With hybrid DFT (HSE06), we obtain for O-site C near the a-HfO2/a-InGa3Zn2O8 interface (0.1 Å into the amorphous HfO2 from interface 1) (remark: one site in one model; a metastable level; includes a wider rearrangement of the stack; its depth differs with its charge; this method missed its lab check) an ε(+3/+2) − E_VBM, a-InGa3Zn2O8 of 2.49 eV.

With TASK, we obtain for C on O's site with added H near the interface of amorphous Al2O3 on amorphous InGa3Zn2O8 (1.8 Å into the amorphous InGa3Zn2O8 from interface 1) (remark: one site in one model; the glass itself may hold the carrier; the passivant doesn't stay bonded at the defect; includes a wider rearrangement of the stack; an unsure charge correction; the same calculation in HSE06 missed its lab check) an ε(+7/-1) − E_VBM, a-InGa3Zn2O8 of 2.11 eV.